Computed values

| compound | system | theory | remark | result |
|---|---|---|---|---|
| Ge in place of Si at the interface of C54-TiSi2(010) on Si(001) | 0.67×10¹⁴ per cm² | r2SCAN meta-GGA | the contact is strongly strained; an idealized interface; this method failed its lab check | dopant segregation energy (interface minus Si bulk) -0.11 eV; dopant energy at the interface minus that in bulk C54-TiSi₂ -0.28 eV |
| La_Ti substitutional defect at the Si₀.₅Ge₀.₅(001)/C49-TiSi₂(010) interface | at a coverage of 0.81 × 10¹⁴ atoms cm⁻² | r2SCAN meta-GGA | an idealized interface; this method failed its lab check | interface segregation energy relative to bulk C49-TiSi₂ -3.86 eV; Schottky barrier height change for electrons relative to the clean interface 0.02 eV |
| Sc-for-Ga or Sc-for-In substitution at the heterointerface of In₀.₂₅Ga₀.₇₅N on (0001)-oriented GaN | at a coverage of 2.85 × 10¹⁴ atoms cm⁻² | r2SCAN meta-GGA | a nearly equal site gives another shift | segregation energy from bulk GaN -0.11 eV; segregation energy from bulk In₀.₂₅Ga₀.₇₅N -0.03 eV; impurity transfer energy from bulk GaN to bulk In₀.₂₅Ga₀.₇₅N -0.08 eV; change in the band offsets of In₀.₂₅Ga₀.₇₅N relative to GaN 0.13 eV |
| Ge-for-Al or Ge-for-Ga substitution at the heterointerface of Al₀.₂₅Ga₀.₇₅As on (001)-oriented GaAs | at a coverage of 1.56 × 10¹⁴ atoms cm⁻² | r2SCAN meta-GGA | - | segregation energy from bulk GaAs -0.02 eV; segregation energy from bulk Al₀.₂₅Ga₀.₇₅As -0.01 eV; impurity transfer energy from bulk GaAs to bulk Al₀.₂₅Ga₀.₇₅As -0.02 eV |
| Pd/GaAs junction, Pd(001) on GaAs(001), with O_As at the interface | at a coverage of 1.56 × 10¹⁴ atoms cm⁻² | r2SCAN meta-GGA | an idealized interface; this method failed its lab check on Si and Ge | segregation energy from bulk GaAs -1.51 eV; Schottky barrier height change for electrons relative to the clean interface -0.22 eV |
| N in place of Ge or Si at the interface of Si on Si0.75Ge0.25(001) | 1.66×10¹⁴ per cm² | r2SCAN meta-GGA | another sort of site lies lower; the alloy is an ordered stand-in; a nearly equal site gives another shift | segregation energy from bulk Si₀.₇₅Ge₀.₂₅ -0.01 eV; dopant segregation energy (interface minus Si bulk) -0.12 eV; partitioning energy (bulk Si minus bulk Si₀.₇₅Ge₀.₂₅) 0.11 eV; band offset shift (Si − Si₀.₇₅Ge₀.₂₅) -0.05 eV |
| Ga in place of Si at the interface of Ti3SiC2(0001) on 4H-SiC(0001) | 3.05×10¹⁴ per cm² | HSE06 hybrid DFT | the reference site may not be converged; a lone dopant may differ; an idealized interface; the same calculation in r2SCAN failed its lab check on Si and Ge | dopant energy at the interface minus that in bulk 4H-SiC -1.30 eV; segregation energy from bulk Ti₃SiC₂ 1.34 eV; E_seg(from bulk 4H-SiC) − E_seg(from bulk Ti₃SiC₂) -2.64 eV |
| substitutional Al on Ge or Si sites at the Ge/Si(110) interface | at a coverage of 0.8 × 10¹⁴ atoms cm⁻² | r2SCAN meta-GGA | - | dopant segregation energy (interface minus Si bulk) -0.53 eV; dopant segregation energy (interface minus Ge bulk) 0.04 eV |